Calculated properties

At the r²SCAN level, C replacing Si paired with Zr replacing Si in quartz (SiO2) (space group P3_221) (ground-state structure at each charge state q) (remark: the supercell may bias an open shell's anisotropy; not checked against measurements) shows a min eig(Pij), elastic dipole tensor, q = +1, EF − E_VBM = 0 (positive for expansion) of 0.6 eV, an elastic dipole tensor, middle principal component, q = +1, EF at VBM, positive if the defect expands the lattice of 2.8 eV and a P1 in the +1 charge state for EF = Ev (elastic dipole principal values ordered P1 ≥ P2 ≥ P3, positive for dilatation of the crystal) of 7.3 eV. At the r2SCAN+rVV10 level, a Zr atom (in C9H17N2O3Zr; bonded to 2 N and 5 C, and to 2 O of the surface) of the adsorbed product of the step O-Zr(C5H5)(NMe2)2* + O3 → O-Zr(C5H5)(NMe2)(NMeCH2-OOOH)* (earlier: ZrCp(NMe2)3 binds at O-H and loses NMe2 as HNMe2) on hydroxylated monoclinic ZrO2 (-111) facet with 4.5 μ-OH groups per nm² (adsorbed at a surface density of 0.75 × 10¹⁴ per cm²) (remark: the product may have lower forms) shows a height above the topmost non-hydrogen atom of the adsorbate-free surface of 1.2 angstrom. At the PBEsol ΔSCF on r2SCAN+rVV10 geometries level, a surface Mo atom (bonded to 10 Mo, and to B of the adsorbate; level with the adsorbate-free surface's top heavy atom) beside the adsorbed product of the step B2H6 → H* + B2H5* (B2H6 dissociates at its B-H bond) on bare Mo(110) slab (adsorbed at a surface density of 0.89 × 10¹⁴ per cm²) (remark: its lab check passed, but had no case like this; the product may have lower forms) shows a BE(Mo 3d5/2) relative to the Fermi edge with single-line experimental calibration of 227.65 eV and a XPS chemical shift of Mo 3d5/2 from the substrate component of -0.25 eV. At the ωB97M-V//r2SCAN+rVV10 level, the reaction H* + H* → H2(g) (recombinative desorption) at two bonded surface atoms (In-H and As-H) on otherwise clean InAs(110) (1.57 nm² cell) (remark: not checked against measurements) shows an E_rxn to fully separated products of 0.05 eV, a reaction energy, final state = products on the surface before desorption of -0.07 eV and a desorption energy E_des (gaseous product) of 0.11 eV. According to PBEsol ΔSCF on r2SCAN+rVV10 geometries, a C atom (bonded to H and 2 C; one of 5 alike) of intact adsorbed benzaldehyde on hydroxylated monoclinic HfO2(-111) surface (2.3 terminal OH/nm², 2.3 bridging OH/nm²) (adsorbed at a surface density of 0.76 × 10¹⁴ per cm²) (remark: not checked against measurements) has a core-level C 1s binding-energy shift (relative to C bonded to H and 2 C in gaseous benzaldehyde, a mean over 5 such atoms) of -0.14 eV. At the r2SCAN on HSE06 geometries level, a substitutional Au impurity paired with interstitial vanadium in diamond cubic Si (charge +2, S = 1, approximately C2v symmetry) shows a total gold spin population of -0.09 electrons, a total silicon spin population of 0.14 electrons and a total vanadium spin population of 1.95 electrons. At the rev-vdW-DF2 level, Ru(acac)3 adsorbed on Al-terminated RuAl(100) precovered with 22.3 Ru per nm² (1.61 nm² cell, acac: acetylacetonate) (remark: this method missed its lab check on clean surfaces; the search may have missed a lower arrangement of the layer) shows an Ead (negative = bound) of -7.29 eV. At the ωB97M-V/C-PCM//B3LYP-D4 level, the aqueous cleavage of the Si-N bond of SiF3-NHSiH3 (a cluster model of silicon nitride) by HF (2 further explicit waters, etchant at 1 mol/L, associative path) (remark: this method missed its lab check; no saddle was found, so a constrained structure stands in for it) shows a G(TS4) − G(separated reactants) for Si-N cleavage at 25 °C of 2.8 kJ mol⁻¹. According to ωB97M-V/SMD//B3LYP-D4, the oxidation of the In–As bond in the InAs cluster model In(OH)2(H2O)-AsH2 by H2O2 in aqueous solution (1 M etchant, +4 explicit H2O, multi-step oxidation) (remark: this method missed its lab check; includes the metal's uptake of water; the metal may hold too few waters) has an E_elec(RC) rel. to isolated reactants of -86.5 kJ mol⁻¹, an electronic energy of the first intermediate relative to the separated reactants (with the bond whole and no new group other than water on the metal after the oxidant has split) of -317.6 kJ/mol, an electronic energy of the transition state involving 2 hydrogen transfers (TS2) referenced to the infinitely separated reactants of -292.2 kJ mol⁻¹, an electronic energy of the second intermediate relative to the separated reactants (with the bond whole and no new group other than water on the metal after the oxidant has split) of -338.0 kJ/mol and an electronic energy change from the isolated reactants to the product complex of -342.7 kJ mol⁻¹. At the optB86b-vdW on r2SCAN geometries level, K diffusing by the vacancy mechanism in OsAl (space group Pm-3m) (on the Os sublattice, in a pair with one Os vacancy) (remark: the same calculation in r2SCAN missed its lab check; an upper bound) shows an activation energy for diffusion with a frozen-in vacancy concentration of 2.34 eV. At the rev-vdW-DF2 level, NH adsorbed on Al/Cu-terminated η2-CuAl(001) (axes b < c < a) shows a d_min(N–Al), adsorbate N to surface Al of 1.87 angstrom and a N–H bond distance in the adsorbate of 1.03 angstrom. At the r2SCAN+rVV10 level, the reaction Si-O + HBr → Si-Br + H-O of one molecule with one Si-O bond in borophosphosilicate glass with three B and two P to 14 Si (modelled as Si28B6P4O75) (at one 1.62 Å bond picked for a low transition state, with the attacked Si bonded to 4 O, and the leaving O to 1 B and 1 Si at an angle of 123° to the bond, at the transition state) (remark: the glass is a bond-switching model; a higher saddle may lie on the way) shows a q_Bader(attacked Si) of 3.12 e, an atoms-in-molecules (AIM) net charge of the leaving oxygen of -1.47 e, a net atomic charge of the molecule's Br from Bader analysis of -0.66 e and a partial charge (Bader) on the transferred H of 0.66 e. According to harmonic transition-state theory on r2SCAN+rVV10//rev-vdW-DF2, the reaction CH3* → CH2* + H* on Al/Co-terminated CoAl(110) precovered with 7.7 CH3 per nm² (0.91 nm² cell) (remark: the same calculation in rev-vdW-DF2 missed its lab check on clean surfaces' barriers; the energy of spin polarization is rev-vdW-DF2's; the program warned about an electronic state; the slab's lower magnetic state isn't used) has a log10 of the forward rate constant in s⁻¹ at 200 °C of 10.4, a log10 of the forward rate constant in s⁻¹ at 300 °C of 10.8 and a log10 of the forward rate constant in s⁻¹ at 400 °C of 11.2. At the PBEsol (partly with r2SCAN force constants) + T-matrix and Boltzmann transport level, Mn replacing In in ZnInGaO4 (space group R3m) (ordered structure, charge state +1, 3 unpaired electrons, free-carrier scattering neglected, defect concentration 1 × 10²⁰ cm⁻³) (remark: the same calculation in r2SCAN missed its lab check on dopants that give free carriers; leaves out scattering by the defect's spin or reorientation; the change in the bonds probably reaches beyond the atoms calculated; the real, disordered material conducts heat much less well) shows a ⟨τph-def⁻¹⟩ at 0.5 THz (mass difference only) of 0.0047 ns⁻¹, a ⟨τph-def⁻¹⟩ at 1 THz (mass difference only) of 0.071 ns⁻¹, a ⟨τph-def⁻¹⟩ at 1.5 THz (mass difference only) of 0.36 ns⁻¹, a ⟨τph-def⁻¹⟩ at 2 THz (mass difference only) of 0.83 ns⁻¹, a ⟨τph-def⁻¹⟩ at 3 THz (mass difference only) of 11 ns⁻¹ and a ⟨τph-def⁻¹⟩ at 4 THz (mass difference only) of 17 ns⁻¹. According to harmonic transition-state theory on RPBE//rev-vdW-DF2, the reaction Ir(EtCp)(cod)* + O* → Ir(cyclo[CCH2CH2CHCHCH2CH2CH])(EtCp)* + OH* on Ir(111) precovered with 5.0 O per nm² (1.61 nm² cell, cod: 1,5-cyclooctadiene) (remark: a lower path, on which other bonds change too, may exist; only an estimate, as no saddle converged; may be too fast, as any rise to the separated fragments isn't counted) has a log₁₀(k1/s⁻¹), forward step, per site with θ = 1 for each adsorbed reactant, T = 200 °C of -4.1, a log₁₀(k1/s⁻¹), forward step, per site with θ = 1 for each adsorbed reactant, T = 300 °C of -1.2 and a log₁₀(k1/s⁻¹), forward step, per site with θ = 1 for each adsorbed reactant, T = 400 °C of 0.9. At the harmonic transition-state theory on rev-vdW-DF2 level, the loss of one H atom from adsorbed CHCHCCHCCH to the Rh(100) surface, leaving CHCCHCCHC* and H* (remark: this method missed its lab check on barriers) shows a log10 of the forward rate constant in s⁻¹ at 200 °C of 7.1, a log10 of the forward rate constant in s⁻¹ at 300 °C of 8.2, a log10 of the forward rate constant in s⁻¹ at 400 °C of 9.0 and a log₁₀(k_−1/s⁻¹), reverse step, per site with θ = 1 for each reacting adsorbate, T = 300 °C of 7.0.